Within DD-PBE0 on HSE06 geometries, an Al-vacancy complex (Al_Si–Vac_Si) in diamond cubic elemental silicon (charge -2, spin 1/2, about C2h symmetry, nucleus: Si with 3 Si at 2.35 to 2.41 Å and 1 Al at 2.70 Å, 3.62 Å from the atom with the most spin, mean of 2 alike) (remark: rough, as it's sensitive to the k-mesh; the isotropic part lacks core polarization) is found to have a ²⁹Si a_iso of 15.7 MHz and an axial component b of the ²⁹Si hyperfine tensor (A∥ = a + 2b) of 0.36 MHz.

Within PBEsol on HSE06 geometries, a C–vacancy defect pair (C_Si–Vac_N) in β-trisilicon tetranitride (charge -2, spin 1/2, on the N site with 3 Si at a mean 1.74 Å, about C1 symmetry, nucleus: Si with 3 N at 1.80 to 2.03 Å and 1 C at 1.97 Å, 1.97 Å from the atom with the most spin) (remark: the isotropic part lacks core polarization) is found to have a ²⁹Si a_iso of -41.4 MHz and an axial component b of the ²⁹Si hyperfine tensor (A∥ = a + 2b) of 1.27 MHz.

F on C's site next to interstitial O in 4H-SiC in P63mc (4H polytype, charge 0, spin 1/2, on the quasi-cubic site of C, about Cs symmetry, nucleus: Si with 4 C at 1.88 to 1.89 Å, 2.91 Å from the atom with the most spin, mean of 2 alike) was studied in HSE (remark: probably depends on the cell's size; the isotropic part lacks core polarization), where its ²⁹Si a_iso equals -15.7 MHz and its axial component b of the ²⁹Si hyperfine tensor (A∥ = a + 2b) equals -0.20 MHz.